Compound & Case & Method & Remark & Gain of s electrons in the atom's sphere (relative to the same atom without the defect) \\
\hline
reduced-density amorphous InGaZnO4 (ρ = 5.24 g cm⁻³) & In atom (with a share of the trapped electrons; neighbours O at 2.14, 2.22 and 2.27 Å; nearest metal Zn at 2.80 Å; 3.99 Å from the defect) at interstitial H (charge -1; as a hydroxyl; nearest metals Ga at 2.3 Å, Zn at 2.6 Å, Ga at 2.7 Å, Ga at 3.0 Å and In at 3.6 Å) & DFT (r2SCAN) & a learned potential made the glass; metals trap two of the electrons, and in HSE06 such forms are almost never as stable as charge +1 & 0.15 \\